Computed values

cubic AlInF6 in Fm-3m
functional: DFT-r2SCAN
formation enthalpy: -3.3 eV atom⁻¹